Calculated properties

* monoclinic In₃Al₃SeSTe₄ (Cm): r2SCAN meta-GGA (remark: doubtful: it includes the strain energy of another functional's geometry) enthalpy of mixing ΔH_mix from the Cm end members In₃Al₃S₂Te₄ and In₃Al₃Se₂Te₄ 0.015 meV/atom